{"compound": "short-circuited TiN(001)/PbZr0.5Ti0.5O3(001)/TiN(001) heterostructure with PbZr0.5Ti0.5O3 in the tetragonal P4mm phase", "system": "16 cation planes thick, ending in (Zr,Ti)O2 below and PbO above, ordered alloy, rock-salt TiN strained to fit the film, abrupt single-domain model", "method": "r2SCAN+rVV10", "remark": "not checked against measurements; the electrode is strained by up to 5.5%; sensitive to spin; carriers spilled into the film in r2SCAN+rVV10, so barriers and fields reflect a pinned band edge, not the interface; electrons in the film probably pin an interface's barrier; such voltages were far off in lab checks, mostly with the wrong sign", "built-in voltage (top electron barrier minus bottom, at zero displacement field) [V]": 0.19}
{"compound": "α-cristobalite SiO2(101) surface with 4.9 single silanol groups per nm²", "system": "band of the symmetric C-H stretch of CH3 bonded to C (one mode per cell) at the reacting site after the step O-H* + Hf(MeCp)2Me(OMe) → O-Hf(MeCp)Me(OMe)* + MeCpH, 1.6 nm² cell", "method": "PBEsol", "remark": "not checked against measurements; the product may have lower forms", "infrared intensity (per cell, field normal to the surface) [km/mol]": 13}
{"compound": "Pbcn-phase Hf0.5Zr0.5O2 with Ba and W substituting 6.25% and 6.25% of the cations, respectively", "system": "stress-free, one quasi-random Hf14Zr14Ba2W2O64 cell", "method": "PBEsol", "remark": "not checked against measurements", "energy relative to the polar Pca21 phase [meV per formula unit]": 20.6}
{"compound": "amorphous gallium-zinc oxide (2:1 Ga:Zn)", "system": "Ga atom (bonded to 4 O; 1.71 Å from the defect) at an O vacancy (charge +2; the missing O was bonded to 3 Ga; nearest metals Ga at 1.7 Å, Ga at 1.9 Å, Ga at 2.5 Å, Ga at 3.3 Å and Zn at 3.3 Å)", "method": "r2SCAN", "remark": "such values missed their lab check; a learned potential made the glass; includes a lasting rearrangement of the glass", "quadrupole coupling C_Q of ⁷¹Ga [MHz]": 17.3, "field-gradient asymmetry η": 0.68}
{"compound": "single Cl atom inserted into amorphous TiSi", "system": "in one cell, at the most stable site, with nearby atoms Ti 2.35, Ti 2.39, Ti 2.49, Ti 2.53, Ti 2.67 Å away, without zero-point energy", "method": "RPBE on rescaled r2SCAN geometries", "remark": "not checked against measurements; a most stable site has a host atom moved to another place, and a lower one may have been missed; a learned potential made the glass", "solution energy at the most stable site (per atom, from Cl2 gas) [eV]": 0.02}
{"compound": "reaction Ru(cymene)(chd)* → Ru(chd)* + cymene* on Ru(0001) precovered with 5.0 O per nm²", "system": "1.59 nm² cell, chd: 1,3-cyclohexadiene, cymene: p-cymene", "method": "r2SCAN+rVV10//rev-vdW-DF2", "remark": "the same calculation in rev-vdW-DF2 missed its lab check on clean surfaces' barriers; any barrier to entering the layer is left out; DFT didn't follow the whole path", "energy of the transition state relative to the gas-phase reactant [eV]": -1.05}
{"compound": "4H-SiC", "system": "O-S pair (O_i–S_C), 4H polytype, charge +1, spin 1/2, on the quasi-cubic site of C, about C1 symmetry", "method": "r2SCAN on HSE06 geometries", "remark": "this charge is never the stable one", "net spin on all the C atoms [electrons]": 0.79, "net spin on all the O atoms [electrons]": 0.12, "net spin on all the S atoms [electrons]": 0.00, "net spin on all the Si atoms [electrons]": 0.09}
{"compound": "second transition state in the aqueous cleavage of the Si-H bond of Si(SiH3)3-H (a cluster model of silicon) by F⁻", "system": "6 further explicit waters, etchant at 1 mol/L, associative path; at this point: Si-H breaks and H transfer", "method": "ωB97M-V/SMD//B3LYP-D4", "Si-H Wiberg bond order (bond to the leaving group)": 0.11, "intrinsic atomic orbital charge on the central Si [e]": 0.50, "intrinsic atomic orbital charge on the leaving H [e]": -0.21}